First-principles data

NaLiMg2I6 (Cm) by PBEsol+D3 -> calculated E_g^dir 3.059 eV
monoclinic V4CN3 (P2/m, monoclinic), same cell size and shape as Nb4CN3 by PBEsol+DMFT -> calculated energy gap 0.00 eV